First-principles data

* SiH4 adsorbed on fluorinated monoclinic HfO2(-111), with 18.3 F per nm², coverage 0.76 per nm², intact: rev-vdW-DF2//r²SCAN+rVV10 (remark: not checked against measurements; the surface is metastable, as it has a lower form) ΔE_ads (negative means binding) -0.22 eV
* gas-phase negative ion formation via e⁻ + CHBr3 → CBr3⁻ + H: CCSD(T)//ωB97X-D3(BJ) (remark: not checked against measurements) Eth (thermochemical, 0 K) 1.59 eV
* clean Si0.5Ge0.5(001)-2×1, band of the rock of AsH2 bonded to Si (one mode per cell) at the reacting site after the step AsH3(g) → AsH2* + H* (at the two atoms of one dimer (bare Si and bare Si)), in-plane cell area of 2.5 nm²: r²SCAN+rVV10 (remark: not checked against measurements; this method's intensities are noisy on Si and Ge, and weak ones by twofold or more; the product may have lower forms) out-of-plane IR intensity per cell 1.6 km/mol
* the gas-phase reaction CoCp(C2Me2)(CO) → CoCp(C2Me2) + CO, C2Me2: 2-butyne: a collision-limit estimate on ωB97M-V//PBE0-D3(BJ) (remark: not checked against measurements; unsure, as CCSD(T) disagrees; a ground state's spin is unsure; at the collision or kT/h limit) log10(k∞,max/s⁻¹) at 300 °C 13.1, log10(k∞,max/s⁻¹) at 400 °C 13.1
* CHOH* → COH* + H* on Ru(10-15): optB88-vdW//rev-vdW-DF2 (remark: the same calculation in rev-vdW-DF2 missed its lab check) energy barrier for the surface reaction from the adsorbed initial state 0.41 eV
* gaseous Ta(N(CH3)2)5: ωB97X-D3(BJ) permanent dipole moment 0.64 D
* the aqueous cleavage of the Si-O bond of SiF3-OB(OH)2 (a cluster model of borosilicate glass) by water, 3 further explicit waters, in pure water, associative path: ωB97M-V/C-PCM//B3LYP-D4 (remark: this method missed its lab check) ΔG of the reactant complex vs. separated reactants (25 °C) 13.0 kJ/mol, ΔG_TS1 relative to the sum of the isolated reactants (Si–O bond making, T = 25 °C) 34.5 kJ/mol, Gibbs free energy of the first intermediate (adduct) relative to the separated reactants at 25 °C 13.7 kJ/mol, Gibbs energy ΔG of the 2nd intermediate (addition complex) relative to the infinitely separated reactants at 25 °C 14.5 kJ/mol, free energy of the H-transfer transition state TS3 relative to the isolated reactants at 25 °C 30.7 kJ/mol, G_rel of the 3rd intermediate (adduct, T = 25 °C, zero at isolated reactants) 20.4 kJ/mol
* a rearranged form of amorphous Si3N4 with NH2 and NH, after adsorbing 3.4 HCl per nm², 1.16 nm² cell: RPBE//r²SCAN+rVV10 (remark: a rebuilt layer, which a real surface needn't reach; one patch of a glass that a learned potential made) change in vacuum level on surface modification, aligned to the potential in the slab interior 0.70 eV
* near-interface C dangling bond backed by three Si, SiO2 on the polar faces of 4H-SiC, model 3, 0.8 Å into the 4H-SiC from interface 2, the C face, (000-1), of 4H-SiC against SiO2, total charge +1, reaction: C-H → bare C + H in a nearby bond: HSE06 (remark: one path at one site in one model; the bonds that change differ from those named; this method missed its lab check) energy of the transition state relative to the final state 0.84 eV
* amorphous Al2O3 with 7.2 OH per nm², band of the Al-O stretch of OH bonded to Al (mixed with the bend of OH bonded to Al; motion of the slab's own bonds; the 2nd highest in wavenumber of 3 such; one mode per cell), 1.1 nm² cell: r²SCAN+rVV10 (remark: one small patch, and a learned potential made the glass) bond length averaged over the stretching bonds 1.734 angstrom, interatomic force constant along the bond axis, from the Cartesian Hessian 19.3 eV/Å², proportion of the band due to the named motion 44 %
* vanadium interstitial in amorphous Ru50Ta50, optimized from starting points in the largest free-volume pockets, avg. over sites: r2SCAN (remark: not checked against measurements; a learned potential made the glass) formation energy with μ_V = E(bulk V) 0.21 eV, saddle-point energy of the lowest-barrier hop relative to bulk V 1.56 eV
* gaseous SiMe2(OSiMe3)2, name: octamethyltrisiloxane: binary-encounter-Bethe (BEB) theory on Hartree-Fock orbitals with an ωB97M-V threshold (remark: not checked against measurements) total electron impact ionisation cross-section at 10 eV 0.0212 Å², total electron impact ionisation cross-section at 12 eV 0.456 Å², total electron impact ionisation cross-section at 15 eV 2.48 Å², total electron impact ionisation cross-section at 20 eV 10.3 Å², total electron impact ionisation cross-section at 30 eV 21.7 Å², total electron impact ionisation cross-section at 50 eV 31.4 Å²